wurtzite GaN (space group No. 186), Fe substituting for Ga paired with Ca substituting for Ga, charge +1, spin 5/2, about Cs symmetry, nucleus: Ga with 4 N at 1.92 to 1.97 Å, 5.29 Å from the atom with the most spin
functional: PBEsol on HSE06 geometries
remark: the ground state is unsure; not a gapped ground state in this method
quadrupole coupling eQVzz/h of ⁶⁹Ga: 14.0 MHz
net spin on the atom (in its Voronoi cell): -0.001 electrons